First-principles data

- Hf2CSi (Pmn21), (100) face, 6.4 Å thin film: DFT-PBE (remark: doubtful: it includes the strain energy of another functional's geometry) surface energy 2.06 J/m2
- Cd5STe4 (R3m), (11-20) face, 8.9 Å thin film: DFT (LDA) ionization energy 5.52 eV
- sulvanite-type Cu3TaS4 (P-43m): DFT (r2SCAN) energy of formation -0.73 eV/atom
- CdHg4Se4Te (Imm2), Tl substituting for Hg (site 4 of 4), 1 in 12: DFT-PBE lattice constant a 4.503 Å, lattice constant b 4.503 Å, lattice constant c 31.71 Å, mean distance from the doped site to its 4 nearest neighbours 2.883 Å, change in volume per atom 1.440 %